At the RPBE on rescaled r2SCAN geometries level, a single O atom inserted into amorphous W<sub>36</sub>Si<sub>14</sub>N<sub>50</sub> (mean over cells, most stable site half filled in equilibrium with ideal triplet O2 gas) (remark: not checked against measurements; a learned potential made the glass) shows a log₁₀(P<sub>gas</sub>/1 bar) at T = 25 °C of -109.1, a log₁₀(P<sub>gas</sub>/1 bar) at T = 100 °C of -85.3 and a log₁₀(P<sub>gas</sub>/1 bar) at T = 400 °C of -43.1.